Computed values

Compound; System; Functional; Remark; Share of the named motion in the band [%]
amorphous SiO2 with 4.1 OH/nm²; "band of the antisymmetric N-C stretch of CH3 bonded to N (mixed with the rock of CH3 bonded to N; one mode per cell) at the reacting site before the step O-H* + O-Hf(C5H5)(NMe2)2* → (O)2Hf(C5H5)(NMe2)* + HNMe2 (earlier: HfCp(NMe2)3 binds at O-H and loses NMe2 as HNMe2), in-plane cell area of 1.5 nm²"; r2SCAN+rVV10; one small patch, and a learned potential made the glass; 70